DFT results

## BaMn15S16 in R-3m, #166
HSE results
calculated band gap: 2.58 eV

## Cu5CdSi8O20(OH)4 in P-1
r2SCAN+U+rVV10 results
calculated band gap: 2.35 eV

## K3Cu3W2S7 in P21
r²SCAN results
calculated band gap: 0.09 eV

## C3H3O3N3 in C2/c, #15
HSE results
calculated band gap: 6.55 eV

## Hg3As4O12I2 in P-1, #2, start: r²SCAN
GW (G0W0 from r2SCAN) results
calculated band gap: 3.04 eV

## Ti2WSi6 in P6222, #180
r²SCAN results
calculated band gap: 0.00 eV

## wurtzite AlAs
G0W0 with spin-orbit coupling results
calculated band gap: 2.66 eV
measured: AlAs (phase not stated): band gap 2.24 eV (4 K)

## Mg7RuMo16O56 in P1, #1
HSE results
calculated band gap: 2.51 eV

## Zn3GaAl5Se10S2 in C2
r2SCAN+rVV10 results
calculated band gap: 2.30 eV

## Cu2S in P21, #4
r2SCAN+rVV10 results
calculated band gap: 0.43 eV
measured: Cu2S (P21/c): band gap 1.2 eV (p-type)

## ordered Mg0.5Zn0.5SiP2 in I-4, #82
HSE results
calculated band gap: 2.01 eV

## PrC12Br2 in Immm, #71
r2SCAN+rVV10 results
remark: 4f levels left out
calculated band gap: 0.00 eV

## AlRhO3 in R-3, #148
HSE results
calculated band gap: 3.46 eV

## NiCoTaTe2 in Pnma, #62
HSE results
calculated band gap: 0.00 eV

## LuHf2ZrN5 in Cmc21, #36
r²SCAN results
calculated band gap: 0.64 eV

## Al2SiB2 in P63cm, #185
HSE results
calculated band gap: 0.46 eV

## BiFeO4 in Pnc2, #30
r2SCAN+U results
calculated band gap: 0.76 eV

## PtSc6Cl10 in P-1, #2, no spin
r2SCAN+rVV10 results
calculated band gap: 0.74 eV

## Ba4Sb2O in Pnma, #62
HSE results
calculated band gap: 1.69 eV

## Si5C5H2 in Cmc21, #36
HSE results
calculated band gap: 2.55 eV

## CaTiTeO6 in P312
HSE results
calculated band gap: 4.31 eV

## LaAlN2 in I-42d, #122
HSE06+D3 results
calculated band gap: 3.28 eV

## CaHf15O31 in P1, #1
HSE results
calculated band gap: 5.06 eV

## LuAlO3 in P63/mmc, #194
r²SCAN results
calculated band gap: 4.18 eV

## InAlSiO5 in Pnma, #62
HSE results
calculated band gap: 4.76 eV

## Na3Mg2Nb9Ru2 in P4/mmm, #123
r²SCAN results
calculated band gap: 0.00 eV

## ZnGeP2 in Pna21, #33
r²SCAN results
calculated band gap: 1.26 eV
measured: ZnGeP2 (I-42d): band gap 2.2 eV

## CuVS3 in Pmn21, #31
HSE06 with spin-orbit coupling results
calculated band gap: 1.14 eV

## Pb2MgCl6 in P-3
r2SCAN+rVV10 results
calculated band gap: 4.23 eV

## Ba5Hg3O in P4/nmm, #129
HSE results
calculated band gap: 0.00 eV

## ordered Ga0.5Al0.5BO3 in R-3, #148
r2SCAN+rVV10 results
calculated band gap: 5.92 eV

## TaVO5 in P4/n, #85
DD-r2SCANH with spin-orbit coupling results
calculated band gap: 3.93 eV